SrYAgSe3 (space group No. 63) was studied in MACE-MPA-0 (machine-learned potential), where its volume equals 26 Å³ per atom. Within r2SCAN, Tl2PbBr4 (space group C2/m) is found to have an electron band mass of 0.30 m_0. Be2Zn3S5 (space group R3m) (at 2.5 GPa) was studied in HSE06, where its calculated direct band gap equals 4.170 eV and its orientationally averaged effective hole mass (harmonic average) equals 0.499 m_0. IrNO2F6 (space group Cmmm) was studied in rev-vdW-DF2, where its E_f equals -1.2 eV per atom.